DFT-r2SCAN run on Hf3As2S3 (space group P-62m, hexagonal), (10-10) surface, 6.2 Å film finished: ionization energy = 3.60 eV
DFT-PBE run on Hg2Zn2S3Se (space group P3m1, trigonal), (11-20) surface, 8.2 Å film finished: ionization energy = 5.84 eV
DFT-PBEsol run on HfZrO4 (space group P21, monoclinic), (001) surface, 15.6 Å film finished: electron affinity = 1.50 eV
PBEsol+D3(BJ) run on InGaZnO4 (space group R3m), (11-20) surface, 8.3 Å film (remark: doubtful: it includes the strain energy of another functional's geometry) finished: surface energy = 1.57 J/m²